DFT results

Task: estimate the GGA-PBEsol result for WRu3Si2 (P4/mmm, No. 123).
Answer: bulk elastic modulus 301 GPa